otherwise clean Si(001)-2×1 with one Ge atom in the nearest top site of the same kind that isn't bonded to the site, reaction SiH2* → SiH* + H* (decomposition of an adsorbed fragment; the group's H moves to a surface Si atom that is bonded to its site) bridging neighbouring atoms of two dimers in one row (Si and Si), in-plane supercell area 2.36 nm² by HSE06-D3(BJ)//r²SCAN+rVV10 (remark: r2SCAN+rVV10 missed its lab check on barriers; the reference surface relaxed to a lower form) -> forward activation energy 1.13 eV, reverse barrier height Eb,rev 0.90 eV